DFT results

r²SCAN predicts that Ni$_{8}$Ge$_{2}$B$_{3}$ (No. 59) has a ΔE$_{f}$ of -0.30 eV/atom.
r2SCAN+rVV10 gives Tl3La2NpSe6 (C2/m) a ΔE$_{f}$ of -1.55 eV/atom.
r2SCAN+rVV10 gives Ca$_{2}$SnTe$_{4}$ (No. 62) a ΔE$_{f}$ of -1.12 eV/atom.
r²SCAN predicts that Zr$_{5}$Al$_{2}$Sb (No. 140) has a ΔE$_{f}$ of -0.56 eV/atom.
r²SCAN gives CoRhSb$_{6}$ (No. 12) a ΔE$_{f}$ of -0.29 eV/atom.
r²SCAN gives Fe$_{2}$RhIr$_{3}$ (No. 63) a ΔE$_{f}$ of -0.12 eV/atom.
r2SCAN+U predicts that VOF$_{2}$ (No. 1) has a ΔE$_{f}$ of -2.85 eV/atom.
r²SCAN predicts that LiTl2SbO6 (R3) has a ΔE$_{f}$ of -1.29 eV/atom.